LAK + Boltzmann transport with a constant mean free path predicts that Nb3Ru5B2 [P4/mbm] (r2SCAN lattice parameters and atomic positions) (remark: the same calculation in r2SCAN missed its lab check; so anisotropic that a polycrystal's value can lie far from the mean) has an ordinary weak-field Hall coefficient at 295 K (negative if electron-like) (field along a) of 5.15 ×10⁻¹⁰ m³/C, an ordinary weak-field Hall coefficient at 295 K (negative if electron-like) (field along c) of 87.9 ×10⁻¹⁰ m³/C and an ordinary weak-field Hall coefficient at 295 K (negative if electron-like) (averaged over directions) of 32.7 ×10⁻¹⁰ m³/C.